Simulation summary

| compound | system | method | remark | result |
|---|---|---|---|---|
| Sc_Si defect 4.6 Å beneath the Si/Ti-terminated (131) surface of C54 TiSi$_2$ | c > b > a cell setting | r2SCAN+rVV10 on rescaled rev-vdW-DF2 geometries | the same calculation in rev-vdW-DF2 missed its lab check on pure metals | substitution energy (Sc taken from solid Sc, Si returned to solid Si) 1.06 eV |
| Sb_Ni in NiAl(100) (Al-terminated, site depth 4.3 Å) | - | BEEF-vdW on rescaled rev-vdW-DF2 geometries | the same calculation in rev-vdW-DF2 missed its lab check on pure metals; the clean slab may be magnetic | substitution energy (Sb taken from gaseous SbH3 minus 3/2 H2, Ni returned to ferromagnetic solid Ni) 2.64 eV |
| Sn on one Si site 4.5 Å below the Si-terminated hexagonal MoSi$_2$(10-11) surface | - | rev-vdW-DF2 | this method missed its lab check on pure metals | substitution energy (Sn taken from solid α-Sn, Si returned to solid Si) 1.98 eV |
| one molybdenum atom incorporated on the cobalt sublattice of CoSi$_2$ at 3.8 Å below the Co/Si-terminated (110) face | - | r2SCAN+rVV10 on rescaled rev-vdW-DF2 geometries | the same calculation in rev-vdW-DF2 missed its lab check on pure metals; metastable, as the impurity lies lower away from the site | substitution energy (Mo taken from solid Mo, Co returned to ferromagnetic solid Co) 2.18 eV |
| Ga substituting for one N atom in the outermost layer of the TiN(100) surface | Ga displaced from the lattice site after relaxation | rev-vdW-DF2 | this method missed its lab check on pure metals; run without spin, though it may be magnetic | substitution energy (Ga taken from gaseous GaH3 minus 3/2 H2, N returned to gaseous NH3 minus 3/2 H2) 0.70 eV; segregation energy (from the like site 4.3 Å deep, negative if this site is favored) -4.46 eV |
| hydrogen replacing one silicon atom in the outermost layer of the (210) surface of TiSi terminated by silicon and titanium | axes b < c < a, H sits at the side of the vacancy, whose formation is included | BEEF-vdW on rescaled rev-vdW-DF2 geometries | the same calculation in rev-vdW-DF2 missed its lab check on pure metals | substitution energy (H taken from gaseous ½ H2, Si returned to solid Si) 1.65 eV; segregation energy (from the like site 5.0 Å deep, negative if this site is favored) -0.35 eV |
| substitutional Hf on the Ru site in amorphous Ru$_{46}$W$_{28}$N$_{26}$ | mean of the per-site values | DFT-r2SCAN | not checked against measurements; a learned potential made the glass; the glass settled further at some sites; only 2 sites gave a value | substitution energy (against bulk Hf and bulk Ru) -1.77 eV |
| In on Ta's site in amorphous Ta40W35Si25 | mean over sites | PBEsol on r2SCAN geometries | not checked against measurements; a learned potential made the glass; only 2 sites gave a value | substitution energy (against bulk In and bulk Ta) 1.83 eV |